DFT results

r2SCAN predicts that a Zn atom (bonded to 4 O; 3.78 Å from the defect) at interstitial H (charge -1; as H on metal; nearest metals Zn at 1.6 Å, Zn at 1.8 Å, Zn at 3.3 Å, Ga at 3.4 Å and Ga at 3.7 Å) in InGaZnO4 (amorphous, low density, 5.24 g/cm³) (remark: such values missed their lab check; a learned potential made the glass; usually not the lowest form at this charge) has a quadrupole coupling C_Q of ⁶⁷Zn of -28.1 MHz and a field-gradient asymmetry η of 0.77.